[OFR2] SrRh6SiAs3 (P-6m2), neutral arsenic monovacancy, supercell of 33 atoms: density of states within about 0.4 eV of the Fermi energy = 0.475 states/eV per atom
[DFT (LDA)] Sc4C2SbP (P-6m2), substitutional tin impurity at the antimony site, 1-in-4 replacement: density of states within about 0.4 eV of the Fermi energy = 0.255 states/eV per atom
[BEEF-vdW] CaW2B6 (Immm): density of states within about 0.4 eV of the Fermi energy = 0.277 states/eV per atom
[r²SCAN+D3(BJ)] Mo2V2S5Se3 (Pm), Sb substituting for V (next to 1 S and 5 Se), 1 in 4: density of states within about 0.4 eV of the Fermi energy = 0.398 states/eV per atom, DOS spin polarization near E_F = -2.37 %, largest atomic spin magnetic moment = 0.956 Bohr magnetons
[HISS] ordered Zr0.5Ti0.5Pd3 (P63/mmc): density of states within about 0.4 eV of the Fermi energy = 0.214 states/eV per atom, ΔH_mix relative to TiPd3 (P63/mmc) and ZrPd3 (P63/mmc) = 8.708 meV per atom
[DFT-r2SCAN] Ti6CoS2 (P31m), neutral S vacancy, 27-atom cell: density of states within about 0.4 eV of the Fermi energy = 0.868 states/eV per atom
[DFT-r2SCAN] Hf2V3Pt (R-3m), neutral platinum-on-hafnium antisite, supercell of 24 atoms: density of states within about 0.4 eV of the Fermi energy = 0.993 states/eV per atom
[r²SCAN+SOC] SnTe2 (tin ditelluride) (P63mc): density of states within about 0.4 eV of the Fermi energy = 0.391 states/eV per atom
[DFT-r2SCAN] Zr3O (R-3c), substitutional tungsten impurity at the zirconium site, doped with 16.7% tungsten: density of states within about 0.4 eV of the Fermi energy = 0.633 states/eV per atom
[DFT-r2SCAN] Ba2SnBiO6 (Fm-3m), substitutional iron impurity at the bismuth site, 1-in-4 replacement: density of states within about 0.4 eV of the Fermi energy = 0.080 states/eV per atom, DOS spin polarization near E_F = -8.13 %, total spin moment per cell = 4.79 Bohr magnetons, largest atomic spin magnetic moment = 4.053 Bohr magnetons
[DFT-PBEsol] YMn2Ge2 (I4/mmm), neutral native yttrium interstitial, supercell of 25 atoms: density of states within about 0.4 eV of the Fermi energy = 0.656 states/eV per atom, DOS spin polarization near E_F = -20.49 %, total spin moment per cell = 16.84 Bohr magnetons, largest atomic spin magnetic moment = 1.763 Bohr magnetons
[rVV10] ScAuAl (P-62c): density of states within about 0.4 eV of the Fermi energy = 0.471 states/eV per atom
[DFT-r2SCAN] Au12AgZn3 (P4/mmm), neutral Au vacancy (site 4 of 5), 32-atom cell: density of states within about 0.4 eV of the Fermi energy = 0.276 states/eV per atom
[SOGGA] PdAg2 (Pnma): density of states within about 0.4 eV of the Fermi energy = 0.383 states/eV per atom
[optB88-vdW] ScIn2S4 (Imma), neutral scandium monovacancy, supercell of 28 atoms: density of states within about 0.4 eV of the Fermi energy = 0.195 states/eV per atom
[MN15-L] WP2 (tungsten diphosphide) (C2/m) (remark: doubtful: the average over energy may be far from the value at the Fermi level itself, and can even change the other way): density of states within about 0.4 eV of the Fermi energy = 0.297 states/eV per atom
[rev-vdW-DF2] Ti24Al8C15P (P3m1): density of states within about 0.4 eV of the Fermi energy = 0.348 states/eV per atom
[DFT-r2SCAN] Ag12Zn3Sn (P4/mmm), neutral zinc-on-silver antisite (site 5 of 5), supercell of 32 atoms: density of states within about 0.4 eV of the Fermi energy = 0.270 states/eV per atom
[AM05] Zr6FeAl2 (P-62m): density of states within about 0.4 eV of the Fermi energy = 1.091 states/eV per atom
[r²SCAN+SOC] Pt17AuAg9 (I4mm): density of states within about 0.4 eV of the Fermi energy = 0.805 states/eV per atom
[DFT-HSE06] BaRhAl6 (P4/mmm), substitutional thallium impurity at the aluminum site (next to 5 Al), 1-in-24 replacement: density of states within about 0.4 eV of the Fermi energy = 0.304 states/eV per atom
[r²SCAN+SOC] Ca3AlO (Pm-3m), substitutional tantalum impurity at the calcium site, 1-in-24 replacement (remark: doubtful): density of states within about 0.4 eV of the Fermi energy = 0.416 states/eV per atom
[DFT-r2SCAN] Pd2CuAl4 (P4/mmm), substitutional tin impurity at the aluminum site, 1-in-16 replacement: density of states within about 0.4 eV of the Fermi energy = 0.276 states/eV per atom
[DFT-r2SCAN] ReCoSi (P-62m): density of states within about 0.4 eV of the Fermi energy = 0.735 states/eV per atom